First-principles data

HfO$_{2}$(001) (monoclinic, clean surface), surface Hf atom (bonded to 6 O; 0.8 Å below the adsorbate-free surface's top heavy atom) beside intact adsorbed CHF3, θ = 0.95 nm⁻² / r2SCAN on r2SCAN+rVV10 geometries (remark: the surface is metastable, as it has a lower form; a bond of the surface opens) / initial-state Bader charge of Hf (no core hole) 2.64 e / Bader charge on Hf in the core-hole state, including the charge of the hole 2.78 e